DFT results

[DD-r²SCANH with spin-orbit coupling] cubic SrTiO3 [Pm-3m]: calculated VBM–CBM gap = 3.76 eV [measured: band gap 3.2 eV (bulk)]
[HSE06 hybrid DFT] Ba6Ga2O8(O2) [I4/m], carriers: electrons: HSE06 electron effective mass along the lightest direction = 0.74 m₀, largest principal electron effective mass (HSE06) = 2.61 m₀, assured HSE06 electron DOS effective mass = 2.42 m₀, n-type Fermi surface complexity factor Nv*K* from HSE06 = 2.3, assured electron complexity factor (HSE06) = 2.3, minimum vertical separation between the two lowest conduction bands near the CBM (HSE06) = 1.69 eV
[r²SCAN+rVV10] La3BiTe2 [Cmmm]: volume per atom = 34.6 Å³/atom
[band alignment in G0W0 (on r²SCAN's bands)] eulytine (Bi₄Si₃O₁₂), (110) facet: G₀W₀ ionisation potential (IP) = 7.90 eV, G0W0 electron affinity of the most stable surface = 1.74 eV
[r2SCAN meta-GGA] Al₁₆Ti₇TcO₄₀ [Fmm2]: density ρ = 3.82 g/cm^3, decomposition energy ΔEd (compound minus competing phases) = 37 meV/atom, E_coh = 6.48 eV/atom
[r²SCANh] Be₇Cd₈ZnSi₁₆As₃₂ [I4̄]: volume per atom = 21.4 Å³/atom
[RPA on RPBE's orbitals, for r²SCAN's lowest face] HoMgNi [Cmcm]: surface energy in the random phase approximation = 0.83 J m-2
[optB86b-vdW] CdSb₄Te₇ [P3̄m1]: formation energy per atom = -0.15 eV/atom